{"compound": "m-HfO2", "system": "Pb_Hf center, charge +1, spin 1/2, about C1 symmetry, nucleus: Hf with 7 O at 2.04 to 2.22 Å, 2.17 Å from the atom with the most spin", "method": "DD-PBE0 on HSE06 geometries", "site spin magnetisation (Voronoi-cell integration) [electrons]": -0.013}
{"compound": "4H-SiC", "system": "nearest-neighbor Cl_C–Mg_Si pair, 4H polytype, charge 0, spin 1/2, on the hexagonal site of C and the quasi-cubic site of Si, about C1 symmetry, nucleus: Si with 3 C at 1.83 Å, 1 Cl at 2.47 Å and 3 Si at 2.61 to 2.64 Å, with the most spin", "method": "HSE06", "site spin magnetisation (Voronoi-cell integration) [electrons]": 0.326, "N_s↑ − N_s↓ in the atom's PAW sphere [electrons]": 0.015, "spin-up minus spin-down p occupation in the atom's PAW sphere [electrons]": 0.139, "atomic d spin population ρ_d (PAW sphere) [electrons]": 0.014}